Calculated properties

HISS run on AlO3V (space group P2_1/m, #11), (100) surface plane, 14.7 Å film (remark: not the ground state) finished: EA = 3.44 eV
N12 run on Sc5Bi4Te (space group I4/m), neutral Sc vacancy (next to 5 Bi and 1 Te), 30-atom cell finished: average DOS within approximately ±0.4 eV of the Fermi level = 0.336 states/eV per atom